{"formula": "β-Si₃N₄(0001) slab terminated by 6.0 OH and 6.0 NH per square nanometer of surface", "case": "surface N atom (bonded to 2 H and 2 Si; donating 2 H bonds to O; 1.3 Å below the adsorbate-free surface's top heavy atom) beside intact adsorbed ZrCl4, θ = 0.67 nm⁻²", "xc": "r²SCAN+rVV10", "remark": "the surface is metastable, as it has a lower form; a bond of the surface opens", "d_N-H [angstrom]": 1.03, "d_N-Si [angstrom]": 1.84, "shortest H···acceptor distance for H-bonds donated to O [angstrom]": 1.87}